crystal  space group  system  method  remark  result
polar orthorhombic (Pca21) ZrO2 with Be on 3.12% of the cation sites and compensating vacancies on 1.56% of the O sites  -  (001) film at 0% biaxial strain, one quasi-random Zr31BeO63 cell, uniform polarization reversal with the polar and spacer layers swapping roles  LDA  the same calculation in r2SCAN+rVV10 missed its lab check; real films switch at far lower fields  intrinsic coercive field from the maximum slope of the switching path, forward 6.7 MV/cm; intrinsic coercive field from max. dE/dP along the path, backward switching 7.7 MV/cm
amorphous oxide with a metal composition of In:Ga:Zn = 5:1:3  -  O atom (bonded to 3 In; 3.56 Å from the defect) at interstitial H (charge -1; as a hydroxyl; nearest metals Zn at 2.3 Å, Zn at 2.4 Å, In at 2.5 Å, Zn at 2.7 Å and Ga at 2.8 Å)  r2SCAN  not checked against measurements; a learned potential made the glass; the structure isn't a minimum in HSE06; it may ionize in a larger cell; metals trap two of the electrons, and in HSE06 such forms are almost never as stable as charge +1; includes a lasting rearrangement of the glass; without the cell's charged background, about 0.2 eV higher per unit of positive charge; with the core hole its sign may differ  ΔE<sub>B</sub>(O 1s, initial state) with respect to the pristine-film O average -0.36 eV; defect-induced initial-state shift in the O 1s binding energy of the same atom -0.01 eV
a bilayer of PtSSe (S-Pt-Se from the bottom) on PtS2 sliding from AbC AcB to AbC BaC stacking  -  sites lettered from the bottom, anions in capitals, strained to a common lattice  HSE06-D3(BJ) on r2SCAN+rVV10 geometries  not checked against measurements  change in electrostatic potential difference across the slab (vacuum above minus vacuum below) -190.0 mV; 2D ferroelectric polarization (half the magnitude of the out-of-plane dipole change per area on switching) 0.841 pC/m
HCOOH* dissociation to CHOH* and O* on the Ir(111) surface at a Cp precoverage of 1.9 nm⁻²  -  1.61 nm² cell  harmonic transition-state theory on rev-vdW-DF2  this method missed its lab check on clean surfaces' barriers; the layer has a lower arrangement that the search missed  log10 of the rate constant of the forward reaction in s⁻¹ at 200 °C 3.8; log10 of the rate constant of the forward reaction in s⁻¹ at 300 °C 5.2; log10 of the rate constant of the forward reaction in s⁻¹ at 400 °C 6.2; log10 of the reverse rate constant in s⁻¹ at 300 °C, per site at unit coverages 6.9
Ga on Hf's site near the interface of amorphous HfO2 on amorphous InGa3Zn2O8  -  5.8 Å into the amorphous HfO2 from interface 2, at a site bonded to 7 O  r2SCAN  one site in one model; the glass itself may hold the carrier; includes a wider rearrangement of the stack; involves a charge at which the stack's own anions bond to each other; the same calculation in HSE06 missed its lab check  +1/-1 CTL referenced to the VBM of amorphous InGa<sub>3</sub>Zn<sub>2</sub>O<sub>8</sub> 0.17 eV
reaction Hf(HN(CH3)2)(N(CH3)2)3(NH)* → Hf(N(CH3)2)3(NH)* + HN(CH3)2* on Hf/N-terminated HfN(100)  -  -  RPBE//rev-vdW-DF2  no saddle was found on the path  proposed-path barrier height above the adsorbed initial state 0.17 eV
β-silicon carbide  -  F substitutional on C, charge +2, 1 unpaired electron  r2SCAN  -  F displacement from the ideal lattice site 0.30 angstrom
aluminum nitride  -  Ca–H complex (Ca<sub>Al</sub>–H<sub>i</sub>), charge +1, spin 1/2, about C1 symmetry, nucleus: Al with 4 N at 1.86 to 1.90 Å, 1.9 Å from the atom with the most spin  HSE06  the isotropic part lacks core polarization  smallest-magnitude principal value of the ²⁷Al hyperfine tensor -26.3 MHz; aluminum-27 A-tensor principal value ranked second by magnitude -28.6 MHz; largest-magnitude principal value of the ²⁷Al hyperfine tensor -29.4 MHz
a-ZrO<sub>2</sub>/a-SiO<sub>2</sub> stack  -  O atom (bonded to 1 Si at 1.64 Å and 2 Zr at 2.08 to 2.75 Å; 3.5 Å from the defect's centre; 0.9 Å into the amorphous SiO2 from the interface) at interstitial H (charge +1; 2.0 Å into the amorphous SiO2 from the interface) in a stack  r2SCAN ΔSCF on HSE06 geometries  atoms' shifts narrowly missed their lab check; one small model of the interface; includes this model's interface dipole  O 1s CLS vs. mean BE inside defect-free a-ZrO<sub>2</sub> 0.99 eV
cubic lanthanum oxide  -  N substitutional on O  r2SCAN  this charge state isn't settled  nearest-neighbour N–La distance, charge state 0 2.44 angstrom; N displacement from the ideal lattice site, charge state 0 0.09 angstrom; nearest-neighbour N–La distance, charge state -1 2.38 angstrom; N displacement from the ideal lattice site, charge state -1 0.02 angstrom
zinc-blende ZnS  F-43m, no. 216  Cu interstitial, with the pure elements as reservoirs  rev-vdW-DF2 with HSE06 band edges  a lower state may be missing; not checked against measurements  defect formation energy at mid-gap 1.58 eV; thermodynamically stable charge state at E<sub>F</sub> = E<sub>VBM</sub> + E<sub>g</sub>/2 1 e
reaction Ni(CH2CHCH2)(Cp)* → Ni(CH2CHCH2)* + (Cp)* on Si-terminated NiSi2(111) precovered with 2.6 N(CH3)2 per nm²  -  1.15 nm² cell  r2SCAN+rVV10//rev-vdW-DF2  the same calculation in rev-vdW-DF2 missed its lab check on clean surfaces' barriers; the clean surface's value is doubtful; it binds differently on the clean surface  coverage-induced shift of the transition-state energy from its clean-surface value, both relative to the gas phase 0.57 eV
amorphous oxide with a metal composition of In:Ga:Zn = 3:1:2  -  O atom (bonded to 2 In and 1 Ga; 2.61 Å from the defect) at an O vacancy (charge 0; the missing O was bonded to 3 In and 1 Ga; nearest metals In at 1.9 Å, In at 2.1 Å, In at 2.3 Å, Ga at 2.9 Å and Zn at 3.3 Å)  r2SCAN  not checked against measurements; a learned potential made the glass; with the core hole its sign may differ  ΔE<sub>B</sub>(O 1s, initial state) with respect to the pristine-film O average 0.12 eV; defect-induced initial-state shift in the O 1s binding energy of the same atom 0.15 eV
short-circuited WN(0001)/ZnO(0001)/WN(0001) capacitor with a wurtzite film and W-terminated electrodes  -  8 cation planes thick, NiAs-type WN strained to fit the film, single domain  LDA on r2SCAN+rVV10 geometries  the same calculation in HSE06 missed its lab check; an interface reacted; carriers spilled into the film in r2SCAN+rVV10, so barriers and fields reflect a pinned band edge, not the interface  n-type SBH (polarization away from the interface) 0.00 eV; φ<sub>Bn</sub> at the interface where P points from the film into the electrode -1.36 eV; p-type Schottky barrier with polarisation pointing away from the interface 0.77 eV; hole SBH at the interface on the head side of the polarization vector 2.12 eV
gaseous Au(N2)  -  name: (dinitrogen)gold  binary-encounter-Bethe (BEB) theory on G0W0 levels//ωB97X-D3(BJ)  not checked against measurements  k<sub>iz</sub> (Maxwellian, T<sub>e</sub> = 2 eV) 3.9e-16 m³/s; k<sub>iz</sub> (Maxwellian, T<sub>e</sub> = 3 eV) 2.8e-15 m³/s; k<sub>iz</sub> (Maxwellian, T<sub>e</sub> = 5 eV) 1.6e-14 m³/s; k<sub>iz</sub> (Maxwellian, T<sub>e</sub> = 10 eV) 7.5e-14 m³/s
clean In<sub>0.5</sub>Ga<sub>0.5</sub>As(110)  -  surface As atom (bonded to 2 Ga and In, and to Hf of the adsorbate; 0.5 Å below the adsorbate-free surface's top heavy atom) beside intact adsorbed HfCl4, coverage 0.69 per nm²  PBEsol ΔSCF on r2SCAN+rVV10 geometries  its lab check passed, but had no case like this; the alloy is an ordered stand-in  ΔE<sub>B</sub>(As 3d5/2) relative to the substrate line 0.20 eV